Simulation summary

| Crystal | Space group | Method | Surface energy per unit area [J/m^2] |
|---|---|---|---|
| rhombohedral Sr₄IrO₆(11-20) surface | #167 | DFT (r2SCAN) | 0.90 |